Simulation summary

Task: estimate the r2SCAN+D3 result for non-crystalline Ga$_{12}$As$_{7}$Se$_{64.8}$S$_{16.2}$ (remark: a learned potential made the glass).
Answer: formation energy -0.121 eV/atom

Task: estimate the DFT (r2SCAN) result for amorphous Si66La34 oxynitride with 6% N (remark: a learned potential made the glass).
Answer: formation energy -3.077 eV/atom

Q: What does r2SCAN+D3 give for non-crystalline Sb$_{25}$Te$_{66}$Se$_{9}$ (remark: a learned potential made the glass)?
A: The formation energy is 0.007 eV/atom.

Task: estimate the r2SCAN+D3 result for amorphous As33Si17Se26.5Te23.5 (remark: a learned potential made the glass).
Answer: formation energy -0.063 eV/atom

Q: What does DFT (r2SCAN) give for non-crystalline (Al$_{2}$O$_{3}$)$_{0.481}$(SiO$_{2}$)$_{0.519}$ (remark: a learned potential made the glass)?
A: The formation energy is -3.024 eV/atom.

Task: estimate the DFT (r2SCAN) result for non-crystalline (Y$_{2}$O$_{3}$)$_{0.333}$(Al$_{2}$O$_{3}$)$_{0.254}$(SiO$_{2}$)$_{0.413}$ (remark: a learned potential made the glass).
Answer: formation energy -3.362 eV/atom

Q: What does DFT (r2SCAN) give for non-crystalline (SiO$_{2}$)$_{0.658}$(Ta$_{2}$O$_{5}$)$_{0.275}$(Y$_{2}$O$_{3}$)$_{0.067}$ (remark: a learned potential made the glass)?
A: The formation energy is -2.997 eV/atom.

Task: estimate the DFT (r2SCAN) result for non-crystalline (SiO$_{2}$)$_{0.947}$(Sc$_{2}$O$_{3}$)$_{0.053}$ (remark: a learned potential made the glass).
Answer: formation energy -2.967 eV/atom

Q: What does DFT (r2SCAN) give for amorphous Si47Ta43Al10 oxynitride with 35% N (remark: a learned potential made the glass)?
A: The formation energy is -2.188 eV/atom.

Task: estimate the DFT (r2SCAN) result for non-crystalline La$_{0.55}$Si$_{0.45}$O$_{1.07}$N$_{0.437}$ (remark: a learned potential made the glass).
Answer: formation energy -2.789 eV/atom

Task: estimate the DFT (r2SCAN) result for amorphous La46Si30Al24 oxide (remark: a learned potential made the glass).
Answer: formation energy -3.368 eV/atom

Task: estimate the r2SCAN+D3 result for amorphous Ge25Te52.5S22.5 (remark: a learned potential made the glass).
Answer: formation energy -0.050 eV/atom

Q: What does DFT (r2SCAN) give for non-crystalline Si$_{0.87}$Sr$_{0.13}$O$_{1.314}$N$_{0.371}$ (remark: a learned potential made the glass)?
A: The formation energy is -2.499 eV/atom.

Task: estimate the DFT (r2SCAN) result for a-Si–Y–O (20.1 at.% Si, 15.8 at.% Y and 64 at.% O) (remark: a learned potential made the glass).
Answer: formation energy -3.301 eV/atom

Task: estimate the r2SCAN+D3 result for non-crystalline Ge$_{25}$Si$_{6}$Se$_{69}$ (remark: a learned potential made the glass).
Answer: formation energy -0.217 eV/atom

Q: What does DFT (r2SCAN) give for amorphous Si64Al36 oxynitride with 13% N (remark: a learned potential made the glass)?
A: The formation energy is -2.671 eV/atom.

Q: What does DFT (r2SCAN) give for amorphous Si39Y34Al27 oxynitride with 39% N (remark: a learned potential made the glass)?
A: The formation energy is -2.513 eV/atom.

Q: What does DFT (r2SCAN) give for non-crystalline (SiO$_{2}$)$_{0.788}$(La$_{2}$O$_{3}$)$_{0.212}$ (remark: a learned potential made the glass)?
A: The formation energy is -3.210 eV/atom.

Q: What does DFT (r2SCAN) give for non-crystalline (SiO$_{2}$)$_{0.78}$(La$_{2}$O$_{3}$)$_{0.22}$ (remark: a learned potential made the glass)?
A: The formation energy is -3.211 eV/atom.

Task: estimate the DFT (r2SCAN) result for amorphous La58Si36Y6 oxide (remark: a learned potential made the glass).
Answer: formation energy -3.468 eV/atom

Task: estimate the DFT (r2SCAN) result for non-crystalline Si$_{0.42}$La$_{0.35}$Al$_{0.23}$O$_{1.374}$N$_{0.224}$ (remark: a learned potential made the glass).
Answer: formation energy -2.981 eV/atom

Q: What does DFT (r2SCAN) give for non-crystalline Si$_{0.5}$Mg$_{0.25}$Y$_{0.25}$O$_{1.46}$N$_{0.11}$ (remark: a learned potential made the glass)?
A: The formation energy is -3.006 eV/atom.

Q: What does DFT (r2SCAN) give for non-crystalline (SiO$_{2}$)$_{0.658}$(Ta$_{2}$O$_{5}$)$_{0.221}$(Sc$_{2}$O$_{3}$)$_{0.121}$ (remark: a learned potential made the glass)?
A: The formation energy is -3.036 eV/atom.

Q: What does r2SCAN+D3 give for non-crystalline Ga$_{12}$As$_{37}$Te$_{28.1}$Se$_{22.9}$ (remark: a learned potential made the glass)?
A: The formation energy is -0.086 eV/atom.

Q: What does DFT (r2SCAN) give for non-crystalline Si$_{0.49}$Al$_{0.45}$Ti$_{0.06}$O$_{0.963}$N$_{0.542}$ (remark: a learned potential made the glass)?
A: The formation energy is -2.279 eV/atom.

Q: What does DFT (r2SCAN) give for non-crystalline Si$_{0.53}$La$_{0.47}$O$_{1.636}$N$_{0.086}$ (remark: a learned potential made the glass)?
A: The formation energy is -3.228 eV/atom.

Task: estimate the DFT (r2SCAN) result for a-Al–Si–O (20.6 at.% Al, 16.2 at.% Si and 63.2 at.% O) (remark: a learned potential made the glass).
Answer: formation energy -2.999 eV/atom

Q: What does DFT (r2SCAN) give for non-crystalline (Al$_{2}$O$_{3}$)$_{0.351}$(SiO$_{2}$)$_{0.365}$(MgO)$_{0.176}$(TiO$_{2}$)$_{0.108}$ (remark: a learned potential made the glass)?
A: The formation energy is -3.043 eV/atom.

Q: What does DFT (r2SCAN) give for non-crystalline (MgO)$_{0.55}$(SiO$_{2}$)$_{0.36}$(TiO$_{2}$)$_{0.09}$ (remark: a learned potential made the glass)?
A: The formation energy is -2.953 eV/atom.

Q: What does DFT (r2SCAN) give for amorphous Si53Ta41Ti6 oxynitride with 9% N (remark: a learned potential made the glass)?
A: The formation energy is -2.726 eV/atom.

Q: What does r2SCAN+D3 give for non-crystalline As$_{35}$Sb$_{14}$Se$_{51}$ (remark: a learned potential made the glass)?
A: The formation energy is -0.058 eV/atom.

Q: What does DFT (r2SCAN) give for amorphous Si89Y11 oxide (remark: a learned potential made the glass)?
A: The formation energy is -2.995 eV/atom.